Crystal; Symmetry; System; Theory; Remark; Lowest resonant phonon-scattering frequency (sharp or broad, from the scattering phase shifts) [THz]
ZnInGaO4 (indium gallium zinc oxide); R3m; Rh_In center, ordered model, charge q = 0; PBEsol (partly with r2SCAN force constants) + T-matrix; "not checked against measurements; the real, disordered material conducts heat much less well"; 3.9
4H-silicon carbide; -; Ca_Si center, 4H, site Si_k, q = +1, 2S = 3; HSE06 (partly with r2SCAN force constants) + T-matrix; "not checked against measurements; the defect's scattering is probably a little low; a charged defect's resonance can depend on the cell's size; leaves out scattering by the defect's spin or reorientation; from a small supercell, whose images affect the defect strongly"; 3.9
monoclinic gallium oxide; -; Ni_Ga center, charge state +1, on the octahedral gallium site; PBEsol (partly with r2SCAN force constants) + T-matrix; "not checked against measurements; the defect's scattering is probably a little low; a charged defect's resonance can depend on the cell's size; the change in the bonds probably reaches beyond the atoms calculated"; 4.9
wurtzite aluminum nitride; P63mc; Zn_i center, defect charge of +2; PBEsol (partly with r2SCAN force constants) + T-matrix; "not checked against measurements; the defect's scattering is probably a little low; a charged defect's resonance can depend on the cell's size"; 2.8
beta-Si3N4; P63/m; Cr on Si's site, neutral, 2 unpaired electrons; r2SCAN + T-matrix; "not checked against measurements; leaves out scattering by the defect's spin or reorientation; this method makes the pure crystal's conductivity far too high"; 5.4
C; Fd-3m; interstitial F, charge -1; r2SCAN + T-matrix; "not checked against measurements; rough, as an atom is too loosely held to be harmonic"; 2.4
wurtzite gallium nitride; -; Ba_Ga center, defect charge of -1; r2SCAN + T-matrix; "not checked against measurements; the defect's scattering is probably a little low; a charged defect's resonance can depend on the cell's size"; 2.3
zinc-blende Ge0.5Si0.5; -; Au_Ge center, ordered structure, -1 charge state; HSE06 (partly with r2SCAN force constants) + T-matrix; "not checked against measurements; rough, as its electronic state depends on the k-points; the real, disordered material conducts heat much less well; the force constants are rough"; 1.7
germanium-I; -; P_i center, defect charge of -1; r2SCAN + T-matrix; "not checked against measurements; rough, as its electronic state depends on the k-points; rough, as an atom is too loosely held to be harmonic; sensitive to a small gap between the defect's levels"; 1.5
cubic indium phosphide; F-43m; C_In center, q = -1, C displaced from the lattice site after relaxation; HSE06 (partly with r2SCAN force constants) + T-matrix; "not checked against measurements; the defect's scattering is probably a little low; a charged defect's resonance can depend on the cell's size; rough, as its electronic state depends on the k-points"; 3.1
diamond cubic Si; Fd-3m; Te on Si's site, charge +2; PBEsol (partly with r2SCAN force constants) + T-matrix; not checked against measurements; 2.5